Computed values

| compound | space group | functional | mean atomic volume [Å^3/atom] |
|---|---|---|---|
| monoclinic Pb2SnI6 | C2/m, no. 12 | r2SCAN+rVV10 | 42.0 |
| BeCu2SiS4 | I-42m | BEEF-vdW | 17.2 |